{"formula": "Al(111) on NaCl(001) (rock salt type)", "xc": "r2SCAN+rVV10", "remark": "this method failed a lab check: a work of adhesion's change between two substrates", "W_sep [J m-2]": 0.25, "W_ad (capped at 2γ_metal) [J m-2]": 0.25, "angle of contact [degrees]": 139, "measured": "Al on NaCl: work of adhesion = 0.334 J/m²"}
{"formula": "Te(101̄0) (P3₁21) deposited on PtS(100) (P4₂/mmc)", "xc": "r2SCAN+rVV10", "W_sep [J m-2]": 1.07, "shortest interfacial contact distance [Å]": 2.60, "interface dipole Δ [eV]": -0.62}
{"formula": "ThSe(100) (Fm3̄m) deposited on Ir₄Si₅(001) (P2₁/m)", "xc": "r2SCAN+rVV10", "W_sep [J m-2]": 2.00, "shortest interfacial contact distance [Å]": 2.83, "contact potential difference Φ(film) − Φ(substrate) [eV]": -2.04}
{"formula": "MgAg(110) (Pm3̄m) deposited on AlInN₂(100) (Pmc2₁) [wurtzite (11-20)]", "xc": "r2SCAN+rVV10", "remark": "this method failed a lab check: work of separation", "W_sep [J m-2]": 2.35}
{"formula": "La₂O₃(0001) (P3̄m1) deposited on Au₂O₃(010) (Fdd2)", "xc": "r2SCAN+rVV10", "W_sep [J m-2]": 2.29, "shortest interfacial contact distance [Å]": 1.96, "interface dipole Δ [eV]": -1.65}
{"formula": "InTe(111) (Fm3̄m) deposited on Sr₃GaN₃(0001) (P6₃/m)", "xc": "r2SCAN+rVV10", "remark": "this method failed a lab check: work of separation", "W_sep [J m-2]": 0.64}
{"formula": "Hf(0001) on SnO(001) (litharge type)", "xc": "r2SCAN+rVV10", "remark": "this method failed its lab check", "W_sep [J m-2]": 1.59, "W_ad (capped at 2γ_metal) [J m-2]": 1.59, "angle of contact [degrees]": 105}
{"formula": "ZnAl₂Se₄(100) (I4̄) deposited on TiP₂S₆(100) (Fdd2)", "xc": "r2SCAN+rVV10", "W_sep [J m-2]": 0.34, "shortest interfacial contact distance [Å]": 2.30, "interface dipole Δ [eV]": 0.37}